DFT results

YRh2Si2 (I4/mmm), neutral Y vacancy, Y-rich | r²SCAN | E<sub>f</sub>: 4.34 eV
Al4 As4 Mg1 Te1 (Pmn2<sub>1</sub>, #31) | r2SCAN+rVV10 | formation energy from the elements: -0.65 eV atom⁻¹
Be1 Mg3 S4 (Pmn2<sub>1</sub>, #31) | a calculation of effective masses (r2SCAN on HSE06's structure, without spin-orbit coupling) | abs(E<sub>c</sub>↑ − E<sub>c</sub>↓): 0.00 eV | splitting between the lowest and next conduction bands at the conduction band minimum: 0.71 eV | smallest separation ΔE<sub>min</sub> to the next band for near-edge hole states: 0.00 eV | smallest principal effective mass of holes: 0.79 m₀ | m<sub>h</sub>* along the heaviest direction: 2.61 m₀ | absolute VBM offset between spin channels: 0.00 eV
Bi1 Na1 Te2 (R-3m, #166) | r2SCANh | calculated E<sub>g</sub>^dir: 2.06 eV | crystallographic density D<sub>x</sub>: 6.17 g/cm³ | energy relative to the most stable decomposition products: -57 meV atom⁻¹
ZrSb2 (P4/nmm), (111) surface | r²SCAN | surface energy σ: 0.61 J/m²
Cu2 Ge1 Ni2 Zn3 (R-3m, #166), (01-18) facet | RPBE (remark: relaxed again to a volume 9% larger than its try's) | H adsorption energy (RPBE): -0.08 eV
Be4 Se5 Zn1 (P2<sub>1</sub>, #4) | r2SCAN+rVV10 | smallest principal effective mass of holes: 0.73 m₀ | m<sub>h</sub>* along the heaviest direction: 1.23 m₀ | absolute VBM offset between spin channels: 0.00 eV | vertical energy spacing from the valence band edge to the next band below: 0.00 eV
Na2 Ni1 Pt2 Si3 (P3m1, #156) | r2SCAN+rVV10 | incompressibility: 40 GPa